According to hybrid DFT (HSE06), MgSnO$_2$F$_2$ (Pca2$_1$, no. 29) has a calculated band gap of 4.34 eV.
At the DD-RSH-CAM with spin-orbit coupling level, MgGa$_2$GeN$_4$ (Pmn2$_1$, no. 31) shows a calculated band gap of 4.18 eV.
According to hybrid DFT (HSE06), LiHoSe$_2$ (R-3m, no. 166) (remark: 4f levels left out) has a calculated band gap of 2.32 eV.
According to hybrid DFT (HSE06), NdAlO3 (R-3c) (remark: 4f levels left out) has a calculated band gap of 5.73 eV.
According to hybrid DFT (HSE06), CaHfNi$_2$BiSb (P-4m2, no. 115) has a calculated band gap of 0.36 eV.
At the DFT (r2SCAN) level, Ba$_3$Sc$_2$O$_6$ (I4/mmm, no. 139) shows a calculated band gap of 2.41 eV.
At the hybrid DFT (HSE06) level, Ga2La2O8PbSr (No. 4) shows a calculated band gap of 4.91 eV.
At the DFT (r2SCAN) level, Si$_5$As$_2$ (C2/m, no. 12) shows a calculated band gap of 0.59 eV.